Q: What does HSE06 ΔSCF give for a Si atom (bonded to 2 O at 1.62 to 1.74 Å and 2 C at 1.86 to 1.88 Å; 1.9 Å from the defect's centre; 0.7 Å into the 4H-SiC from the interface) at a C vacancy (charge 0; 0.8 Å into the 4H-SiC from the interface) in a stack of SiO2/4H-SiC(11-20) (remark: atoms' shifts narrowly missed their lab check; one small model of the interface; atoms move off their sites; the frozen core made Si's shifts 12% too large in test molecules)?
A: The Si 2p XPS chemical shift from the mean binding energy in the defect-free 4H-SiC interior is 1.56 eV.